DFT results

a 2-atom Pd cluster on monolayer WSe2, lowest heaped or upright form | r2SCAN+rVV10 | shortest Pd-Pd distance within the cluster: 2.44 Å | shortest distance to a surface Se atom: 2.41 Å | net Bader charge on the cluster: -0.01 e | net Hirshfeld spin moment on the cluster: 1.9 μB | adhesion energy against the free cluster frozen in this shape (positive if bound): 1.15 eV
180° domain wall on the (10-10) plane in wurtzite Al0.954B0.046N, zigzag inversion domain boundary (IDB*), single random configuration of 216 sites | r2SCAN+rVV10 | lattice constant a (of a single domain): 3.080 Å | lattice constant c (of a single domain): 4.937 Å
aqueous conversion of [CoF5(H2O)]²⁻ (octahedral, singlet) to [CoF5]²⁻ (trigonal bipyramidal, quintet), balancing H2O in the liquid state | ωB97M-V/SMD//B3LYP-D4 with no outer waters (remark: not checked against measurements; a species may have a lower form) | standard Gibbs energy change at 25 °C: -15.8 kJ/mol
alpha-quartz SiO2(0001) bearing 9.7 geminal silanol groups per square nanometer, Zr atom (in C12H33N4Zr; bonded to 4 N, and to O of the surface) of reacted Zr(NEtMe)4 (turned into C12H33N4Zr (with H from the slab, on O)), adsorbed at a surface density of 0.70 × 10¹⁴ per cm² | PBEsol ΔSCF on r2SCAN+rVV10 geometries (remark: not checked against measurements; other products may be lower; less sure for a transition metal in a compound) | core-level Zr 3d5/2 binding-energy shift (relative to Zr bonded to 4 N in gaseous Zr(NEtMe)4): 0.49 eV
Si2H6 adsorbed on the Mo(110) surface precovered with 3.6 × 10^14 Br atoms/cm², 1.12 nm² of surface per periodic cell | RPBE//rev-vdW-DF2 (remark: the same calculation in rev-vdW-DF2 missed its lab check on clean surfaces; it may split as it lands) | adsorption energy (negative if bound): -0.98 eV
the gas-phase dissociative electron attachment e⁻ + RuMeCl → RuMe + Cl⁻ | r2SCAN-D4//ωB97X-D3(BJ) (remark: not checked against measurements; a ground state's spin is unsure) | thermochemical threshold energy at 0 K: 0.25 eV
polar Pca2₁ phase of Hf0.5Zr0.5O2 with 3.12 cat.% Ce, fully relaxed, one Zr16Hf15CeO64 special quasirandom structure (SQS), single-domain, x_1 along the long axis and x_3 along P, with P referenced to fluorite | HSE06 (remark: not checked against measurements) | elastic constant C11: 360 GPa | elastic constant C22: 411 GPa | elastic constant C33: 402 GPa | elastic constant C23: 133 GPa | elastic constant C13: 105 GPa | elastic constant C12: 140 GPa
dissociative electron ionisation of isolated RhO(OH) (products: RhO, OH⁺, 2 e⁻) | ωB97M-V//ωB97X-D3(BJ) (remark: not checked against measurements) | thermochemical threshold energy at 0 K: 16.01 eV